DFT results

When a B substitutional on C (next to 3 Ta and 3 Zr) in Zr₂TaC₂N (space group No. 156) (1 in every 8 substituted) is calculated with SCAN+rVV10 (remark: doubtful: it includes the strain energy of another functional's geometry), the energy of substitution is 0.46 eV.

When an As substitutional on Si (next to 1 Fe, 7 Hf and 1 Si) in Hf₂FeSi₂ (space group No. 12) (1 in every 12 substituted) is calculated with DFT (LDA), the N(E) within ~0.4 eV of EF is 0.575 states/eV per atom.

We ran SevenNet-0+D3(BJ) (machine-learned potential) on Sn₃Pt₂S₁₀ (space group No. 12) (remark: without LO-TO splitting) and found that its highest Γ-point phonon frequency is 315 cm⁻¹.

When a LaSnSbO₆(112̄0) slab (space group No. 149) (d_slab = 10.7 Å) is calculated with DFT-r2SCAN, the γ_surf is 1.40 J m⁻².

When Pb substituting for In (site 2 of 2) in Y2ScIn3Se6 (space group C2/m) (1 in 12) is calculated with DFT-HSE06 (remark: doubtful: it includes the strain energy of another functional's geometry), the energy of substitution is 1.13 eV.

We ran DFT (LDA) on a neutral Sn vacancy in Y₅Ga₂Sn (space group No. 69) (32-atom cell, μi = μi(pure element)) (remark: doubtful: it includes the strain energy of another functional's geometry) and found that its E_f is 4.01 eV.

We ran DFT-PBEsol on Lu substituting for La in La2Cu2O5 (space group Pbam) (1 in 8) and found that its energy of substitution is 0.48 eV.

We ran PBEsol+DMFT on NaTi2O4 (space group Fd-3m) and found that its largest persistent d-electron local moment in the paramagnet is 0.205 μ_B and its max. instantaneous d moment is 1.248 μ_B.

Experimentally, ZnTe (F-43m) has a band gap of 2.26 eV (cubic, 300 K). When zinc-blende ZnTe is calculated with M05-2X, the calculated largest gap near EF is 4.735 eV and the calculated HOMO-LUMO gap is 4.735 eV.

When W₃Ge (space group No. 223) is calculated with HSE12s, the N(E) within ~0.4 eV of EF is 0.383 states/eV per atom.

We ran HISS on Cu2ZnGeTe4 (space group I-42m) (remark: doubtful) and found that its calculated largest gap near EF is 0.822 eV.

When an Al substitutional on Ge in ZnGeSn₂O₆ (space group No. 146) (1 in every 4 substituted) is calculated with DFT-PBEsol, the energy of substitution is -4.18 eV.

We ran SCAN on Sn₂Si₅ (space group No. 1) and found that its N(E) within ~0.4 eV of EF is 0.087 states/eV per atom.

We ran r²SCAN+rVV10 on PdTeO₃ (space group No. 11) and found that its average layer-to-layer distance is 6.237 angstrom.

When Cd₂Hg₂S₃Se (space group No. 6) is calculated with SevenNet-l3i5 (machine-learned potential), the V/N is 27.6 Å³ per atom.

We ran HSE06+D3 on ZrSnS₄ (space group No. 8) and found that its V/N is 23.6 Å³ per atom.